Computed values

* SrAgBiS3 [P2_1/m, No. 11]: r²SCAN shifted to the HSE06 gap + SOC calculated absorption edge offset above Eg 0.50 eV, E_onset (direct absorption, α = 10/μm) 2.41 eV, direct contribution to the absorption coefficient at 589 nm 3.9 per μm, ideal solar cell efficiency η (thickness L = 0.5 μm, direct absorption) 20.3 %
* MnCPH6Cl3 [P1, No. 1]: r²SCAN+rVV10 distance to the convex hull 0.0 meV/atom, cohesive energy per atom 3.39 eV atom⁻¹, ρ_calc 2.04 g cm⁻³
* Zr4Mn2In5 [P2/m, No. 10]: DFT-r2SCAN normalized volume derivative of the magnetic moment, (V/M)(dM/dV) 1.17, modulus of hydrostatic compression 86.9 GPa
* Bi(SO4)F [C2/m, No. 12]: DFT-HSE06 calculated energy gap 5.67 eV